DFT results

rocksalt SbSc (Fm-3m, #225) by DFT-r2SCAN → bulk modulus 71 GPa; vs expt.: bulk modulus 58 GPa
beta-Ag3O4V, (1 1 2) surface plane by DFT-r2SCAN → surface energy 0.4 J/m2
AlKMgP2 (P3m1, #156) by DFT-HSE06 → volume 23 Å³/atom
CoNi3Be5 (P3m1) by DFT-r2SCAN → phonon-limited resistivity at 300 K along the best direction in r2SCAN 6.46 μΩ cm